DFT results

Task: estimate the rev-vdW-DF2 result for HCOO on the (0001) face of ruthenium precovered by N,N′-dimethylacetamidinate at 3.1 per nm² (1.59 nm² cell, Me-amd: N,N'-dimethylacetamidinate) (remark: this method missed its lab check on clean surfaces; the clean surface's cell may differ in width).
Answer: ΔE_ads relative to the clean surface (positive = weaker adsorption) 0.29 eV